Simulation summary

WC run on KInBr3 [R3], on the lattice of KInCl3 finished: CBM effective mass = 0.31 m_0
DFT (PBEsol) run on NiCoIrSi6 [Imm2] finished: volume per atom = 13.5 Å3/atom